[SevenNet-0 (machine-learned potential)] CaCo4P2 (space group P42/mnm, no. 136), neutral P vacancy, 28-atom cell, from the pure elements: defect formation energy = 3.71 eV
[mTASK] RaS2 (space group C2/c, no. 15), (010) slab, 9.6 Å film: calculated band gap = 2.96 eV
[GGA-PBEsol] MgZn6Se5Te2 (space group R3m, no. 160), neutral Se vacancy (site 5 of 5), 42-atom cell: calculated widest gap near the Fermi level = 0.243 eV, calculated gap between filled and empty levels = 0.243 eV
[LAK] sodalite-type Ca4Al6O13: calculated widest gap near the Fermi level = 4.329 eV, calculated gap between filled and empty levels = 4.329 eV
[HSE] CaYPt2 (space group Fm-3m, no. 225), substitutional Au on the Pt site, 1 in 16 (remark: doubtful): substitution energy = 0.80 eV
[HSE] ZnAl4As4Se (space group R3m), (11-20) surface, 6.0 Å film: ionization potential = 5.76 eV
[r²SCAN] BaCrO4 (space group I41/amd, no. 141), (110) slab, 5.6 Å film: ionization potential = 7.02 eV
[MACE-MPA-0 (machine-learned potential)] MgCu2SiS2Se2 (space group Fmm2, no. 42): bulk modulus = 64 GPa
[HSE06+D3(BJ)] AuF2 (space group Cmce, no. 64), isolated sheet, 4 layers (remark: doubtful: the k-mesh, or the interpolation on it, may be too coarse): density of states within about 0.2 eV of the Fermi level = 0.273 states/eV per atom
[r²SCAN] Hg2ZnSeTe2 (space group Cm, no. 8), (010) slab, 6.6 Å film: mean distance to the nearest neighbour = 2.575 Å, distance between the film's outermost nuclei = 5.013 Å, shortest distance between two atoms = 2.380 Å
[DFT-LDA] Sc6Sn2S (space group P-3m1): density of states within about 0.4 eV of the Fermi level = 1.126 states/eV per atom
[HSE] Ba2ZnSi3 (space group Fmmm, no. 69), substitutional Al on the Zn site, 1 in 4 (remark: doubtful: it includes the strain energy of another functional's geometry): substitution energy = 0.22 eV